Calculated properties

crystal  space group  method  remark  result  experimental value
CsRbCu4F12(010) slab  P2_1  r2SCAN+rVV10  -  E_surf 0.60 J/m²  -
Mn7Ga3Al2  P4/mmm  r2SCAN  -  mean atomic volume 14.0 A^3/atom  -
LiReO4 (lithium rhenate(VII))  C222_1  r2SCAN  -  ΔHf -1.98 eV/atom  LiReO4 (phase not stated): formation enthalpy -1060.4 kJ/mol (298.15 K)
BaNi2HfO6  Pmna  r2SCAN+U  -  calculated Eg 0.00 eV  -
MnZrF8  C2  r2SCAN+U  the crystal is unstable  energy cost of F2 loss 0.80 eV per molecule  -
Cs3MgInSn3  Pnma  r2SCAN  -  volumetric mass density 3.99 g cm⁻³; energy above the convex hull of competing phases 49 meV per atom; cohesive energy of the solid 2.30 eV/atom  -
Fe2OsAl  P42/mmc  r2SCAN  -  mean atomic volume 12.9 A^3/atom  -
LaAg3Sb2  Cmcm  a learned potential, on a structure that the potential relaxed and DFT didn't  -  volume after relaxation with a machine-learning interatomic potential instead of DFT 22.87 A^3/atom; E_f (MLIP energy and geometry, not DFT-relaxed) -0.419 eV/atom; MLIP energy above competing phases (MLIP-relaxed structure, no DFT relaxation) 150 meV per atom  -